Simulation summary

Crystal, Symmetry, Functional, Electron band mass [m0]
Rb2SeI2Br4, I4/m, r2SCAN+rVV10, 0.35
Ca2Ta2O7, P21, DFT (r2SCAN), 1.50
Ba₄SbSe₂Br, "I4/mmm, No. 139", r2SCAN+rVV10, 0.38
Na2CuScF7, Pnma, DFT (r2SCAN), 34.00